Calculated properties

formula	space group	case	functional	remark	result
tetragonal AgIn2PS2	I-4m2, #119	-	DFT-PBEsol	doubtful: the gap is so narrow that the bands may be crossed or inverted	computed band-gap energy 0.08 eV
F	R-3m	at 2 GPa	HSE06+D3	doubtful: two programs disagree under rVV10	computed Eg^dir 5.742 eV